Simulation summary

| Formula | System | Functional | Remark | Average effective coordination number of Tm | Average bond distance of Tm to its bonded neighbors [Å] | Average effective coordination number of Hf | Average bond distance of Hf to its bonded neighbors [Å] | Average effective coordination number of Zr | Average bond distance of Zr to its bonded neighbors [Å] |
|---|---|---|---|---|---|---|---|---|---|
| Hf0.5Zr0.5O2 in the tetragonal P42/nmc structure with Tm replacing 18.8% of the cations, charge-balanced by vacancies on 4.69% of the O sites | stress-free, one quasi-random Hf13Zr13Tm6O61 cell | r2SCAN+rVV10 | nearer to cubic than to tetragonal | 7.4 | 2.296 | 6.7 | 2.138 | 7.0 | 2.168 |